a single Sn adatom on Ru(10-10) was studied in PBEsol, where its dTS(ad–Ru), shortest, lowest-barrier hop equals 2.56 Å, its elevation above the unadsorbed surface's outermost atom at the activated state of the easiest hop equals 1.74 Å, its Bader charge at the transition state of the lowest-barrier hop equals 0.31 e and its magnitude of the Hirshfeld atomic spin population N↑ − N↓ of the adatom at the easiest hop's saddle point equals 0.00 Bohr magnetons. a single W adatom on one layer of pseudomorphic Ru on Ta(110) was studied in PBEsol (remark: the clean slab's structure differs between functionals; the added element's arrangement is assumed), where its dTS(ad–Ru), shortest, lowest-barrier hop equals 2.36 Å, its elevation above the unadsorbed surface's outermost atom at the activated state of the easiest hop equals 0.36 Å, its Bader charge at the transition state of the lowest-barrier hop equals 0.25 e and its magnitude of the Hirshfeld atomic spin population N↑ − N↓ of the adatom at the easiest hop's saddle point equals 0.00 Bohr magnetons. a single Co adatom on Cu(100) with Ru in a quarter of its top layer was studied in PBEsol (remark: the added element's arrangement is assumed), where its d(ad–Ru), shortest, most stable site equals 2.22 Å, its had at the global-minimum site (zero at the clean surface's outermost atom) equals 1.47 Å, its q_Bader at the most stable adsorption site equals 0.14 e and its magnitude of the adatom's Hirshfeld magnetic moment (spin only) at the lowest-energy site equals 1.99 Bohr magnetons. Within rev-vdW-DF2, a single Sn adatom on uncoated RuAl(110) is found to have a d(ad–Ru), shortest, most stable site of 2.62 Å, a had at the global-minimum site (zero at the clean surface's outermost atom) of 2.12 Å, a q_Bader at the most stable adsorption site of 0.28 e and a magnitude of the adatom's Hirshfeld magnetic moment (spin only) at the lowest-energy site of 0.00 Bohr magnetons.